## LaZnB5O10 (lanthanum zinc pentaborate) [#14]
r2SCAN meta-GGA results
quadrupole coupling size (Zn): 18.4 MHz
highest NQR line (Zn): 5.43 MHz